Simulation summary

r2SCAN run on Al2 La1 Y1 (space group Fm-3m) finished: R at λ = 450 nm = 62 %, R at λ = 550 nm = 60 %, R at λ = 633 nm = 63 %, R at λ = 650 nm = 64 %
r2SCAN run on As2 S3 Sc6 Se1 (space group C2/m) finished: wavelength at the reflectance minimum = 630 nm, reflectivity at the dip = 20 %
HSE06 run on Cd1 O8 Rb1 S2 (space group P-3) finished: calculated band gap in one spin channel = 6.58 eV
r2SCAN+U run on O6 U1 V2 (space group P-31m) finished: atomic volume = 11.4 Å3/atom